First-principles data

compound; space group; theory; volume [Å³/atom]
Sr3ScIn4; P4/mmm; r²SCAN; 30
Ag2Au2Zn; No. 15; r²SCAN; 17
Y8Pt3AsTe4; No. 166; r2SCAN+rVV10; 27
Tl3ThNp2Te6; C2/m; r2SCAN+rVV10; 35
Sm2SiO4Se; No. 57; r²SCAN; 15
Rb3Y2ThS6; No. 12; r2SCAN+rVV10; 27
LiNiScF6; No. 102; r2SCAN+U; 11
ordered Ba0.25Sr0.75Zn; No. 123; r²SCAN; 30
Mg3In6Ga2; No. 139; r²SCAN; 24
LaNbRuGe2; I-4m2; r²SCAN; 20
CsK2AuO; P4/mmm; r2SCAN+rVV10; 31
AgV2(PO4)3; No. 167; r2SCAN+U; 13
ScTi4Se8; No. 5; r²SCAN; 22
Ir4InSb12; No. 204; r²SCAN; 24
CuIn2PuO8; No. 2; r2SCAN+U; 13
Rb8O3Br2; P63mc; r2SCAN+rVV10; 38